Computed values

a free-standing (110) film of 12 cation layers cut from tetragonal (P42/nmc) HfO2, indexed on a 3.6 × 3.6 × 5.2 Å cell, bare by one-shot HSE06 on r2SCAN+rVV10 orbitals and geometries (remark: not checked against measurements; it may have no barrier to the lower form; only metastable; the k-mesh can miss a band edge) → electron affinity (EA) based on the bulk conduction band edge, averaged over the top and bottom surfaces 2.33 eV